Simulation summary

DFT-LDA predicts that P replacing Te in cubic molybdenum copper telluride (MoCu3Te4) (space group #215) (1/16 substitution) (remark: doubtful: it includes the strain energy of another functional's geometry) has a substitutional energy of -0.47 eV.
r2SCAN+D3(BJ) predicts that a neutral Ti-on-Pt antisite (site 1 of 2) in TiPt3Se8 (space group P-3m1) (36-atom cell) has an average outward relaxation of the first-neighbor shell around the defect of 0.061 Å and a max. displacement of host atoms of 0.091 Å.
r2SCAN meta-GGA predicts that monoclinic Ga2Cs2As2O (space group #12) has a formation energy per atom of -0.99 eV/atom.
r2SCAN meta-GGA predicts that a neutral vacancy on the Pt sublattice (site 1 of 4) in monoclinic intermetallic Pt4NiCuAl9 (space group #8) (45-atom supercell, elemental reference states) (remark: doubtful) has a defect formation enthalpy ΔH_f of 2.63 eV.
HSE06 hybrid DFT gives the (11-20) face of rhombohedral indium nickel oxide (InNiO3) (space group #161) (5.2 Å thin film) a computed band gap E_g of 1.69 eV.
rVV10 gives a two-dimensional crystal of monoclinic ordered ZrS0.5SeTe0.5 (space group #8) (1-layer) an electronic DOS in a window of about ±0.2 eV centered on the Fermi energy of 0.136 states/eV per atom.
r2SCAN meta-GGA predicts that the (100) surface of TaMo (space group P4/nmm) (9.6 Å film) (remark: doubtful) has an electronic DOS in a window of about ±0.2 eV centered on the Fermi energy of 0.902 states/eV per atom.
vdW-DF2 gives Ta5Ru (space group Cmmm) an electronic DOS in a window of about ±0.2 eV centered on the Fermi energy of 0.801 states/eV per atom.
r2SCAN meta-GGA gives a neutral vacancy on the Cd sublattice (site 1 of 4) in monoclinic magnesium cadmium telluride (MgCd2Te3) (space group #8) (36-atom supercell, elemental reference states) a defect formation enthalpy ΔH_f of 3.11 eV.
r2SCAN meta-GGA gives NaLiBa2Nb4O12 (space group I4/mmm) an electronic DOS in a window of about ±0.4 eV centered on the Fermi energy of 0.179 states/eV per atom.
HSE06 hybrid DFT gives the (001) face of monoclinic cesium titanium telluride (CsTiTe2) (space group #15) (5.9 Å thin film) a magnetization M of 0.25 μB per atom.
DFT-LDA predicts that a neutral vacancy on the La sublattice (site 1 of 2) in orthorhombic lanthanum yttrium antimonide (La3YSb4) (space group #65) (supercell of 32 atoms) has an electronic DOS in a window of about ±0.4 eV centered on the Fermi energy of 0.441 states/eV per atom.
WC predicts that a neutral Au vacancy in Y3Au2Ag (space group P4/mmm) (24-atom cell, from the pure elements) (remark: doubtful: it includes the strain energy of another functional's geometry) has a defect formation enthalpy ΔH_f of 2.54 eV.
DFT (PBEsol) predicts that the (0001) face of trigonal yttrium fluoride (space group #165) (10.4 Å thin film) has an ionisation energy of 8.80 eV.
TASK predicts that Bi replacing Si in hexagonal ordered Ge1.5Si1.5N4 (space group #174) (1/6 substitution) has a computed energy gap between occupied and unoccupied states of 0.000 eV.
WC gives YFeCrSi2 (space group I-4m2) an electronic DOS in a window of about ±0.2 eV centered on the Fermi energy of 0.679 states/eV per atom, a spin polarization near the Fermi level of -10.72 % and a maximum local spin moment of 1.707 μ_B.
PET-OMat-S (machine-learned potential) gives hexagonal intermetallic NbIrIn (space group #189) a bulk modulus B_0 of 181 GPa.
r2SCAN meta-GGA predicts that the (11-20) face of rhombohedral InHgPSe (space group #160) (8.4 Å thin film) has an E_surf of 0.41 J/m².
DFT (PBEsol) gives Lu replacing Np in tetragonal CuNpPO (space group #129) (1/8 substitution) an electronic DOS in a window of about ±0.4 eV centered on the Fermi energy of 1.152 states/eV per atom, a spin polarization near the Fermi level of 91.86 %, a cell spin magnetic moment of 20.63 μ_B and a maximum local spin moment of 2.636 μ_B.
r2SCAN meta-GGA predicts that Fe replacing Rh in orthorhombic intermetallic LaRhIn2 (space group #63) (1/8 substitution) has a substitutional energy of 2.43 eV.
r2SCAN meta-GGA predicts that monoclinic GeSi5C5Sn (space group #6) has an a of 5.803 Å, a lattice constant b of 3.259 Å and a c-axis lattice parameter of 8.035 Å.
HSE06 hybrid DFT predicts that the (100) face of tetragonal magnesium lanthanum rhodium germanide (MgLaRhGe2) (space group #119) (10.4 Å thin film) has a computed band gap E_g of 0.00 eV.
DFT-LDA predicts that neutral Li on the Si site in cubic lithium scandium nickel silicide (LiScNiSi) (space group #216) (supercell of 32 atoms) has a cell spin magnetic moment of 1.002 μ_B and a maximum local spin moment of 0.086 μ_B.
HSE12 gives the (010) face of monoclinic intermetallic MnCu2Zn6 (space group #12) (3.8 Å thin film) (remark: not the ground state; doubtful: it includes the strain energy of another functional's geometry) an E_surf of 1.04 J/m².
HSE06 hybrid DFT gives the (110) face of cubic intermetallic ScAuZnIn (space group #216) (4.7 Å thin film) (remark: doubtful: it includes the strain energy of another functional's geometry) an E_surf of 0.92 J/m².
HSE06 hybrid DFT predicts that the (110) face of tetragonal intermetallic Ti4WRu3 (space group #123) (4.3 Å thin film) has a work function of 4.10 eV.
HSE06 hybrid DFT gives the (10-10) face of rhombohedral barium hafnium sulfide (space group #167) (6.1 Å thin film) a mean nearest-neighbour distance of 2.521 Å, a separation of the film's two opposite outermost atomic planes of 6.613 Å and a minimum atomic pair distance r_min of 2.304 Å.
r2SCAN+rVV10 gives Mg3MnN3 (space group Cmcm) a maximum local spin moment of 1.712 μ_B.
EAM (force field) predicts that TiCoAl (space group P63/mmc) (remark: doubtful: it relaxed to a cell whose proportions differ from the given one's by over 8%; without LO-TO splitting) has an ω_max(Γ) of 319 cm^-1.
r2SCAN meta-GGA gives the (001) face of monoclinic Ir2O2F3 (space group #15) (5.4 Å thin film) an electronic DOS in a window of about ±0.2 eV centered on the Fermi energy of 0.685 states/eV per atom.
DFT-LDA gives a neutral Br vacancy (site 2 of 2) in MnBr2 (space group P63mc) (24-atom cell, Br-rich) (remark: doubtful: it includes the strain energy of another functional's geometry) a defect formation enthalpy ΔH_f of 3.48 eV.
r2SCAN meta-GGA predicts that S replacing F (site 3 of 3) in orthorhombic Sn2BaF5I (space group #51) (1/20 substitution) (remark: doubtful) has a cell spin magnetic moment of 1 μ_B.